Computed values

r²SCAN run on CaAl2S4 (Cccm) finished: RMS atomic displacement (Ca, a axis, 298 K) = 0.135 Å, rms displacement of Ca along the b axis at 298 K = 0.117 Å, rms displacement of Ca along c at 298 K = 0.111 Å, RMS atomic displacement (Al, a axis, 298 K) = 0.077 Å, rms displacement of Al along the b axis at 298 K = 0.103 Å, rms displacement of Al along c at 298 K = 0.104 Å
r²SCAN run on LaCrOS2 (Pnma) finished: RMS atomic displacement (O, a axis, 298 K) = 0.073 Å, rms displacement of O along the b axis at 298 K = 0.079 Å, rms displacement of O along c at 298 K = 0.085 Å, RMS atomic displacement (S, a axis, 298 K) = 0.079 Å, rms displacement of S along the b axis at 298 K = 0.080 Å, rms displacement of S along c at 298 K = 0.078 Å
r2SCAN+rVV10 run on Cs2Rb3KI6 (C2/m) finished: RMS atomic displacement (Cs, a axis, 298 K) = 0.194 Å, rms displacement of Cs along the b axis at 298 K = 0.194 Å, rms displacement of Cs along c at 298 K = 0.189 Å, RMS atomic displacement (Rb, a axis, 298 K) = 0.195 Å, rms displacement of Rb along the b axis at 298 K = 0.194 Å, rms displacement of Rb along c at 298 K = 0.196 Å
r2SCAN+rVV10 run on TlTbTe2 (R-3m) finished: rms displacement of Tl along c at 298 K = 0.145 Å, rms displacement of Tl perpendicular to c at 298 K = 0.152 Å, rms displacement of Tb along c at 298 K = 0.111 Å, rms displacement of Tb perpendicular to c at 298 K = 0.094 Å, rms displacement of Te along c at 298 K = 0.105 Å, rms displacement of Te perpendicular to c at 298 K = 0.099 Å
r2SCAN+U run on MnPO4 (C2/c) finished: RMS atomic displacement (O, a axis, 298 K) = 0.085 Å, rms displacement of O along the b axis at 298 K = 0.078 Å, rms displacement of O along c at 298 K = 0.083 Å
r²SCAN run on sternbergite (AgFe2S3) (Cmce) finished: RMS atomic displacement (S, a axis, 298 K) = 0.115 Å, rms displacement of S along the b axis at 298 K = 0.122 Å, rms displacement of S along c at 298 K = 0.133 Å
r2SCAN+rVV10 run on YPO4·2H2O (C2/c) finished: RMS atomic displacement (P, a axis, 298 K) = 0.064 Å, rms displacement of P along the b axis at 298 K = 0.078 Å, rms displacement of P along c at 298 K = 0.074 Å, RMS atomic displacement (O, a axis, 298 K) = 0.105 Å, rms displacement of O along the b axis at 298 K = 0.104 Å, rms displacement of O along c at 298 K = 0.103 Å
r²SCAN run on La4CuO7 (C2/m) finished: RMS atomic displacement (La, a axis, 298 K) = 0.069 Å, rms displacement of La along the b axis at 298 K = 0.071 Å, rms displacement of La along c at 298 K = 0.073 Å, RMS atomic displacement (Cu, a axis, 298 K) = 0.068 Å, rms displacement of Cu along the b axis at 298 K = 0.069 Å, rms displacement of Cu along c at 298 K = 0.075 Å
r²SCAN run on VCr2Ga (Ama2) finished: RMS atomic displacement (V, a axis, 298 K) = 0.070 Å, rms displacement of V along the b axis at 298 K = 0.069 Å, rms displacement of V along c at 298 K = 0.069 Å, RMS atomic displacement (Cr, a axis, 298 K) = 0.070 Å, rms displacement of Cr along the b axis at 298 K = 0.071 Å, rms displacement of Cr along c at 298 K = 0.073 Å
r2SCAN+U run on NaLaCoWO6 (P2_1) finished: RMS atomic displacement (Co, a axis, 298 K) = 0.068 Å, rms displacement of Co along the b axis at 298 K = 0.070 Å, rms displacement of Co along c at 298 K = 0.070 Å, RMS atomic displacement (W, a axis, 298 K) = 0.059 Å, rms displacement of W along the b axis at 298 K = 0.060 Å, rms displacement of W along c at 298 K = 0.061 Å
r²SCAN run on TlAgS (Pnma) finished: RMS atomic displacement (Tl, a axis, 298 K) = 0.175 Å, rms displacement of Tl along the b axis at 298 K = 0.187 Å, rms displacement of Tl along c at 298 K = 0.167 Å, RMS atomic displacement (Ag, a axis, 298 K) = 0.213 Å, rms displacement of Ag along the b axis at 298 K = 0.157 Å, rms displacement of Ag along c at 298 K = 0.168 Å
r²SCAN run on Gd2HfO5 (Pnma) finished: RMS atomic displacement (O, a axis, 298 K) = 0.083 Å, rms displacement of O along the b axis at 298 K = 0.078 Å, rms displacement of O along c at 298 K = 0.085 Å
r2SCAN+rVV10 run on TlYTe2 (R-3m) finished: rms displacement of Tl along c at 298 K = 0.145 Å, rms displacement of Tl perpendicular to c at 298 K = 0.153 Å, rms displacement of Y along c at 298 K = 0.112 Å, rms displacement of Y perpendicular to c at 298 K = 0.095 Å, rms displacement of Te along c at 298 K = 0.106 Å, rms displacement of Te perpendicular to c at 298 K = 0.101 Å
r²SCAN run on Y2Be2GeO7 (P-421m) finished: rms displacement of Y along c at 298 K = 0.067 Å, rms displacement of Y perpendicular to c at 298 K = 0.065 Å, rms displacement of Be along c at 298 K = 0.068 Å, rms displacement of Be perpendicular to c at 298 K = 0.072 Å, rms displacement of Ge along c at 298 K = 0.058 Å, rms displacement of Ge perpendicular to c at 298 K = 0.056 Å
r2SCAN+rVV10 run on InTe (R-3m) finished: rms displacement of In along c at 298 K = 0.157 Å, rms displacement of In perpendicular to c at 298 K = 0.141 Å, rms displacement of Te along c at 298 K = 0.159 Å, rms displacement of Te perpendicular to c at 298 K = 0.131 Å
r²SCAN run on KLuO2 (R-3m) finished: rms displacement of K along c at 298 K = 0.092 Å, rms displacement of K perpendicular to c at 298 K = 0.106 Å, rms displacement of Lu along c at 298 K = 0.073 Å, rms displacement of Lu perpendicular to c at 298 K = 0.059 Å, rms displacement of O along c at 298 K = 0.080 Å, rms displacement of O perpendicular to c at 298 K = 0.075 Å